- α-cristobalite SiO2(101) slab bearing 4.9 single silanols (≡Si-OH) per square nanometer of surface, band of the O-H stretch of hydrogen-bonded OH bonded to Si (2 modes per cell) at the reacting site before the step Hf-O-H* + InMe3 → Hf-O-InMe2* + CH4 (earlier: HfCl4 binds at O-H and loses Cl as HCl, then H2O replaces the grafted group's Cl with OH, releasing HCl (three times)), 1.6 nm² per periodic cell: GGA-PBEsol (remark: not checked against measurements) integrated IR absorption intensity per cell, polarised along the surface normal 530 km/mol